First-principles data

r2SCAN+D3(BJ) gives CH7N7O4 (space group Pc) ((001) biaxial strain, ε = +1.5%) (remark: doubtful) a mean electron mass of 7.39 electron masses.
BLYP gives NaCaSbCl6 (space group P312) a mean electron mass of 1.40 electron masses.
r2SCAN+rVV10 predicts that C26H10N4O4 (space group P-1) (remark: doubtful) has a mean electron mass of 1.04 electron masses.
PBEsol predicts that LiHg2AlSe4 (space group I-4) has a mean electron mass of 0.13 electron masses.
PBEsol gives KAlZr2O6 (space group Pmmm) a mean electron mass of 0.61 electron masses.
r2SCAN gives HfSn3S7Se (space group R3m) ((0001) biaxial strain, ε = -2.4%) a mean electron mass of 0.39 electron masses.
HSE06 gives Rb2LaBiSe4 (space group P2/m) (at 1 GPa) (remark: doubtful) a mean electron mass of 0.33 electron masses.
r2SCAN gives BaSrNb4O12 (space group P2/m) a mean electron mass of 0.87 electron masses.
r2SCAN predicts that Fr3HCl2 (space group P-3m1) has a mean electron mass of 0.44 electron masses.
HSE06+D3(BJ) predicts that oxammite (C2H10N2O5) (at 8 GPa) has a mean electron mass of 1.43 electron masses.
PBEsol gives ScBi2O4Cl (space group P4/mmm) a mean electron mass of 0.25 electron masses.
mBJ predicts that SnGeSc4Se8 (space group R3m) has a mean electron mass of 1.08 electron masses.
rev-vdW-DF2 gives GeI4 (space group C2/c) a mean electron mass of 1.35 electron masses.
PBEsol predicts that Zr3TiO8 (space group P-43m) ((001) biaxial strain, ε = -2.4%) (remark: doubtful) has a mean electron mass of 2.14 electron masses.
r2SCAN predicts that NaGaS2 (space group I-42d) has a mean electron mass of 0.31 electron masses.
rVV10 predicts that Sb4TeSe3I4 (space group P3m1) has a mean electron mass of 1.14 electron masses.